Simulation summary

Calculations on electrons in Ca2GeB2O7 (P-421m) with HSE06+SOC yield a S at carrier concentration 1e+18 cm⁻³ and T = 300 K of -423 μV K⁻¹, a S at carrier concentration 1e+19 cm⁻³ and T = 300 K of -231 μV K⁻¹ and a S at carrier concentration 1e+20 cm⁻³ and T = 300 K of -80 μV K⁻¹.